DFT results

[r2SCAN] cubic Ba₂TiNbO₆ (Fm-3m): formation energy from the elements = -3.3 eV per atom
[PBEsol] Sc3ZnO (Pm-3m), (111) surface: surface energy σ = 1.6 J/m2